DFT results

- Hf20MoGe11 (space group Amm2): r2SCAN density of states within about 0.4 eV of the Fermi level 0.532 states/eV per atom
- monoclinic La6PtSe5 (space group C2/m, No. 12), Va_Se (q = 0) (site 3 of 3), 36-atom supercell: HSE06 density of states within about 0.4 eV of the Fermi level 0.520 states/eV per atom
- Pt5PbSi (space group P4/mmm), neutral Pt-on-Si antisite, 28-atom cell: HSE06 density of states within about 0.4 eV of the Fermi level 0.387 states/eV per atom
- C11b Cr2Al, Y_Cr, substitution level 1/18: r²SCAN+rVV10 density of states within about 0.4 eV of the Fermi level 0.743 states/eV per atom
- hexagonal Nb2Mn3Rh (space group P63/mmc, No. 194): AM05 density of states within about 0.4 eV of the Fermi level 1.122 states/eV per atom
- rhombohedral HfZn3Ga3 (space group R-3m, No. 166): HSEsol density of states within about 0.4 eV of the Fermi level 0.230 states/eV per atom, shear modulus (Hill average) 53.96 GPa, Young's modulus (Hill average) 134.8 GPa, elastic constant C11 193.7 GPa, elastic constant C12 58.67 GPa, elastic constant C13 35.55 GPa
- trigonal Hf2TiV2S10 (space group P-3m1, No. 164): rVV10 density of states within about 0.4 eV of the Fermi level 0.402 states/eV per atom, spin polarisation near the Fermi level 66.94 %, largest spin moment on one atom 1.107 μB
- YIn7 (space group Fm-3m), Ga substituting for In (next to 12 In), 1 in 28: HSE06 density of states within about 0.4 eV of the Fermi level 0.417 states/eV per atom
- trigonal NiCu5Al4 (space group P3m1, No. 156): PBEsol density of states within about 0.4 eV of the Fermi level 0.501 states/eV per atom
- hexagonal Ag2In (space group P-62m, No. 189), Cd_In (site 1 of 2), 16.7% Cd doping: SCAN (remark: doubtful: the k-mesh, or the interpolation on it, may be too coarse) density of states within about 0.4 eV of the Fermi level 0.223 states/eV per atom
- SrAuZn11 (space group P-1): r²SCAN+SOC density of states within about 0.4 eV of the Fermi level 0.301 states/eV per atom
- tetragonal MgCuIn4 (space group I4/mcm, No. 140), Cu_In (q = 0), 24-atom supercell: HSE06 density of states within about 0.4 eV of the Fermi level 0.304 states/eV per atom
- Ca2IrAgC (space group P4/mmm), Pb substituting for Ag, 1 in 6: PBEsol density of states within about 0.4 eV of the Fermi level 0.374 states/eV per atom
- cubic Sc2PtPd (space group Fm-3m, No. 225), Pd_Pt (q = 0), 32-atom supercell: r2SCAN density of states within about 0.4 eV of the Fermi level 0.609 states/eV per atom
- tetragonal ZrNi2Si2 (space group I4/mmm, No. 139), W_Zr, substitution level 1/5: r2SCAN density of states within about 0.4 eV of the Fermi level 0.542 states/eV per atom
- Ir2Zn2B (space group P4/mbm), neutral Ir vacancy, 40-atom cell: r²SCAN+SOC density of states within about 0.4 eV of the Fermi level 0.308 states/eV per atom
- orthorhombic AuIn3SnSb (space group Pmm2, No. 25), Zn_Sn, substitution level 1/4: HSE06 density of states within about 0.4 eV of the Fermi level 0.374 states/eV per atom
- orthorhombic Ca3La3Sn4 (space group Amm2, No. 38), Y_La (site 1 of 2), substitution level 1/9: HISS density of states within about 0.4 eV of the Fermi level 0.438 states/eV per atom
- orthorhombic HfIr6Ga5 (space group Immm, No. 71), Ir_Ga (q = 0) (next to 4 Ga, 2 Hf and 8 Ir), 24-atom supercell: HSE06 density of states within about 0.4 eV of the Fermi level 0.246 states/eV per atom
- hexagonal YCu3Al2 (space group P6/mmm, No. 191), Va_Cu (q = 0), 36-atom supercell: r2SCAN density of states within about 0.4 eV of the Fermi level 0.437 states/eV per atom
- trigonal RuNiCu (space group P3m1, No. 156), Va_Ni (q = 0), 27-atom supercell: r2SCAN density of states within about 0.4 eV of the Fermi level 1.150 states/eV per atom
- monoclinic SrCa5Ag6 (space group P2/m, No. 10), Sr_Ca (q = 0) (site 2 of 3), 24-atom supercell: BLYP density of states within about 0.4 eV of the Fermi level 0.694 states/eV per atom
- orthorhombic ordered YAs0.75Sb0.25 (space group Cmmm, No. 65), Te_Sb, substitution level 1/4: PBEsol density of states within about 0.4 eV of the Fermi level 0.150 states/eV per atom
- tetragonal La2InSi2 (space group P4/mbm, No. 127), Ge_Si, substitution level 1/12: HSE06 density of states within about 0.4 eV of the Fermi level 0.364 states/eV per atom